## interstitial C in a stack of amorphous Al2O3 between TiN(001) electrodes with 5.2 more O per nm², 1.9 Å from the electrode's outer plane at interface 1, 8.6×10¹³ per cm²
r2SCAN results
remark: one site in one model
number of electrons donated to the metal gate by the defect, Bader partitioning: 0.67
d(C–O), shortest bond of the C atom: 1.140 Å
Bader effective charge of the C atom (negative = electrons gained): 1.01 e

## N_i in an amorphous-Al2O3 stack bounded by Mo(110) electrodes, with 6.2 more O atoms per nm², distance 6.8 Å to the electrode's outermost atomic plane, interface 1, in the a-Al2O3 layer, 8.9×10¹³ cm⁻²
LAK results
remark: one site in one model; another charge is nearly as low; a level is partly filled, so the charge isn't a whole one
number of electrons donated to the metal gate by the defect, Bader partitioning: -1.25
Bader effective charge of the N atom (negative = electrons gained): -2.27 e

## Mg on Hf's site in a stack of amorphous HfO2 between Ru(0001) electrodes, 2.9 Å from the outermost electrode layer at interface 1, site with 5 O + 3 Ru nearest neighbours, areal density 10.5×10¹³ cm⁻²
LAK results
remark: one site in one model
number of electrons donated to the metal gate by the defect, Bader partitioning: -0.82
Bader effective charge of the Mg atom (negative = electrons gained): 1.75 e